At the r2SCAN level, hexagonal delafossite YCuO2 ((10-10) biaxial strain, ε = +2.4%) shows an energy relative to the unstrained cell of 13.45 meV/atom and a mean in-plane stress, positive in tension of 5.892 GPa.
At the r2SCAN level, ordered NiGe1.5Si0.5 (space group Aem2, #39) (pressurized to 6 GPa) shows a longest distance from Ge to its first shell of neighbours of 3.088 Å and a change in volume of -4.128 %.
According to optPBE-vdW, Pb2MgSTeSe (space group Cm, #8) has a volume of 28.4 Å³/atom.
According to r2SCAN, Sc3Co4Hg intermetallic (space group R-3m, #166) has a density of 8.021 g/cm³, a mean distance to the nearest neighbour of 2.619 Å, a lattice constant a of 4.376 Å, a lattice constant c of 21.39 Å and a mean distance from the Hg site to its 14 nearest neighbours of 2.852 Å.
At the PBEsol+D3(BJ) level, Al6P4SbAs (space group C222) (remark: doubtful: it includes the strain energy of another functional's geometry) shows a formation energy of -0.37 eV/atom.
According to r2SCAN, Ge3Si2C (space group P3m1, #156) (pressurized to 8 GPa) has a volume of 16.9 Å³/atom.
According to LDA, Ti3CrTe6 (space group R-3) (remark: doubtful: the run may have ended in a false, metastable or unconverged electronic or spin state) has a volume of 22.4 Å³/atom.
According to r2SCAN, lead cadmium zinc selenide (Pb2CdZnSe4) (space group Pm, #6) (pressurized to 0.5 GPa) has a volume of 31.0 Å³/atom.
According to SevenNet-0 (machine-learned potential), TbCu4Au intermetallic (space group F-43m, #216) has a volume of 15.1 Å³/atom.
At the MACE-MPA-0 (machine-learned potential) level, Cr3FeS4 (space group I-42m) shows an elastic constant C44 of 11.50 GPa, a Poisson's ratio (Hill average) of 0.424, a longitudinal speed of sound in a polycrystal of 4.158 km/s, a transverse speed of sound in a polycrystal of 1.512 km/s and an elastic Debye temperature of 193.3 K.
At the rVV10 level, La2CCl2 (space group P-3m1) shows an elastic constant C13 of 18.84 GPa, an elastic constant C33 of 38.09 GPa, an elastic constant C44 of 12.49 GPa and a Poisson's ratio (Hill average) of 0.284.
At the r2SCAN+rVV10 level, tungsten molybdenum telluride (WMo2Te6) (space group C2/m, #12) (+2.4% equibiaxial strain in (001), other strain components zero) shows an energy relative to the unstrained cell of 7.741 meV/atom and a mean in-plane stress, positive in tension of 1.839 GPa.